crystal & system & method & remark & result \\
\hline
antipolar o-phase (Pbca) of ZrO2 in which N replaces 3.12% of the host anions and charge-balancing vacancies take up 1.56% of the O sublattice & lattice-matched to the (001) plane of the polar phase at -2% biaxial strain, in its own lowest-energy orientation, Zr32O61N2 supercell & r2SCAN+rVV10 & - & CN_eff(Zr) 6.7; d_mean(Zr), bond length 2.148 Å; CN_eff(O) 3.4; d_mean(O), bond length 2.146 Å; CN_eff(N) 3.8; d_mean(N), bond length 2.133 Å \\
a (100) superlattice of rutile TiO2 and ZrO2 & 7 and 1 cation planes in turn, stress-free, space group P2 & r2SCAN+rVV10 & not checked against measurements; the rutile cell can't hold a distortion that may lower it & CN_eff(Zr) 6; maximum Zr displacement from the ideal position 0.00 Å; maximum O displacement from the ideal position 0.16 Å \\